First-principles data

[r²SCAN] tetragonal Ag2BeSiO4(123) slab in No. 82 (remark: may be polar): surface energy = 0.91 J/m²
[r²SCAN] cubic Ti2ReRu in No. 225: mean energy of a set of vacancies = 2.13 eV
[r²SCAN] cubic Be26FeSe27 in No. 216: density = 4.27 g/cm³, energy above competing phases = 13 meV/atom, cohesive energy = 4.09 eV/atom
[r²SCAN] rhombohedral PaSc3Ru3 in No. 160: bulk modulus = 128 GPa
[r²SCAN] Pd3Al2 in Pnma: shear modulus = 47 GPa, Young's modulus = 130 GPa
[r²SCAN] L10 NiPt(101) slab in No. 123: adsorption energy of H by r2SCAN = -0.431 eV
[r²SCAN] ZrP in Fm-3m: density = 5.48 g/cm³, energy above competing phases = 44 meV/atom, cohesive energy = 6.05 eV/atom, states at Fermi level = 0.45 per eV per atom [expt.: density 5.43 g/cm³ (α, X-ray)]
[RPBE] triclinic AgGe2Te3(010) slab in No. 2 (remark: on (010), nearest to Ag and Ge): energy of CO2's fragments side by side in RPBE = 2.21 eV
[r2SCAN+rVV10] monoclinic double perovskite Sr2YbNbO6(111) slab: surface energy = 1.41 J/m²
[r²SCAN] tetragonal Ni5SiB in No. 125: volume = 9.9 Å³ per atom
[r²SCAN] hexagonal NbGe2(11-21) slab in No. 180: adsorption energy of whole NH3 in r2SCAN = -1.33 eV
[r2SCAN+rVV10] cubic Pr4OsAg in No. 216: shear modulus = 17 GPa, Young's modulus = 47 GPa